Computed values

crystal, symmetry, method, remark, result, experiment
zinc selenide ZnSe, #129, GW (G0W0@PBEsol), -, theoretical minimum direct band gap 2.501 eV, ZnSe (F-43m): band gap = 2.8 eV (0 K)
Ba2TiZrO6, P4/mmm, r2SCAN, doubtful: it includes the strain energy of another functional's geometry, ΔE_f -3.50 eV atom⁻¹, -
Ge1 Ni4 Si3, #4, PBE, -, electronic density of states near the Fermi level (within about 0.4 eV) 0.413 states/eV per atom, -
Ba6 N2 Si1 Te1, #187, MACE-MPA-0 (machine-learned potential), -, average volume per atom 32.0 A^3/atom, -